1. monoclinic ZrO2(010) between TiN(001) electrodes, Ti atom (bonded to 5 N at 2.05 to 2.16 Å; 2.1 Å from the defect's centre; in the electrode's outer plane) at an O vacancy (2.0 Å into the monoclinic ZrO2(010) from the electrode's outer plane) in a stack: r²SCAN (remark: one small model of the interface; the stack has a lower, rebuilt form; the stack's own moments are left out) Bader charge of Ti (ground state) 1.52 e
2. TiN(111) with a full NH adlayer extending the nitrogen sublattice, Ti atom (in I3Ti; bonded to 3 I, and to 3 N of the surface) of the adsorbed product of the step N-H* + TiI4 → N-TiI3* + HI, 1.08 nm⁻² coverage: r²SCAN on r²SCAN+rVV10 geometries (remark: an idealized termination; the product may have lower forms) Bader charge of Ti (ground state) 1.88 e, Bader charge of Ti (with the core hole, counting its charge) 1.51 e, adsorbate's gain of Bader electrons with the core hole (which overstates the charge transfer) 1.21
3. HfZrO4 (hafnium zirconium oxide) in Pc, complex of a Ti atom occupying a Hf lattice site and a Sc atom occupying a Hf lattice site, polar orthorhombic phase, Hf and Zr in alternate (001) planes, charge -1, atom: Ti with 7 O at 1.83 to 2.44 Å, part of the defect: r²SCAN Bader charge of Ti (ground state) 2.31 e
4. surface-hydroxylated anatase TiO2(001) (4.7 OH_t/nm²), Ti atom (bonded to 4 Cl, and to O of the surface) of intact adsorbed TiCl4, 0.78 nm⁻² coverage: r²SCAN on r²SCAN+rVV10 geometries (remark: the real surface's full reconstruction is left out; a bond of the surface opens; less sure, as electrons probably drifted into a level that the hole pulls down) Bader charge of Ti (with the core hole, counting its charge) 1.85 e, adsorbate's gain of Bader electrons with the core hole (which overstates the charge transfer) 0.47
5. Si0.5Ge0.5(100), with OH on each dimer's Si and H on its Ge, on alternate sides of the row, Ti atom (in C6H18N3Ti; bonded to 3 N, and to O of the surface) of the adsorbed product of the step O-H* + Ti(NMe2)4 → O-Ti(NMe2)3* + HNMe2, coverage 0.82 per nm²: r²SCAN on r²SCAN+rVV10 geometries (remark: one random arrangement of the alloy; the product may have lower forms) Bader charge of Ti (ground state) 2.07 e
6. bare C54-TiSi2(001), surface Ti atom (bonded to 7 Si, and to F and C of the adsorbate; level with the adsorbate-free surface's top heavy atom; one of 2 alike) beside intact adsorbed CF2, coverage 0.64 per nm²: r²SCAN on r²SCAN+rVV10 geometries (remark: the thin slab distorts; the surface is metastable, as it has a lower form; at best metastable, as a reacted form is lower) Bader charge of Ti (ground state) 1.27 e, Bader charge of Ti (with the core hole, counting its charge) 0.87 e
7. intermetallic IrAl in Pm-3m, Ti diffusion via vacancies, substituting for Ir, as a complex with a vacant Ir site: r²SCAN Bader charge of Ti (in the lowest state) 0.92 e, magnetic moment of Ti (in the lowest state) 1.39 μB, relaxation volume (in the lowest state) -1.6 Å³, shortest Ti-Al distance (in the lowest state) 2.63 Å, shortest Ti-Ir distance (in the lowest state) 2.96 Å
8. tetragonal TiSrO3 in I4/mcm, Ir atom occupying a Ti lattice site, charge -1, atom: Ti with 6 O at 1.88 to 1.98 Å, 3.9 Å from the defect: r²SCAN Bader charge of Ti (ground state) 2.27 e, change in the Bader charge of Ti (from the perfect crystal) -0.02 e
9. (OH + H)/AlN(10-10) (one Al-OH bond per top Al, one N-H bond per top N), Ti atom (bonded to 4 Cl, and to 2 O of the surface) of intact adsorbed TiCl4, 1.08 nm⁻² coverage: r²SCAN on r²SCAN+rVV10 geometries (remark: the surface is metastable, as it has a lower form; less sure, as electrons probably drifted into a level that the hole pulls down) Bader charge of Ti (with the core hole, counting its charge) 1.88 e, adsorbate's gain of Bader electrons with the core hole (which overstates the charge transfer) 0.30
10. interstitially incorporated Ti in amorphous Al3O3N, in the +4 charge state, mean over the most stable site of each cell: r²SCAN (remark: a learned potential made the glass) Bader charge of Ti 2.22 e, net spin moment 0.0 μB
11. stack of HfO2 (monoclinic, (010) orientation) between TiN(001) electrodes with its oxygen content raised by 3.7 atoms/nm², Ti atom (bonded to 2 N at 1.86 Å and 2 O at 1.87 Å; 1.8 Å from the defect's centre; 0.9 Å outside the electrode's outer plane) at a Ti vacancy (in the electrode's outer plane) in a stack: r²SCAN (remark: one small model of the interface; includes a wider rearrangement of the stack; atoms move off their sites) Bader charge of Ti (ground state) 2.14 e